Computed values

According to r2SCAN meta-GGA, AgTlMnTe$_{2}$ (F222) (under an applied pressure of 1.5 GPa) has a maximum spin magnetic moment on a single atom of 4.245 μB. At the DFT (PBEsol) level, ScB4Sb5 (I-4) shows a calculated minimum direct band gap of 0.982 eV.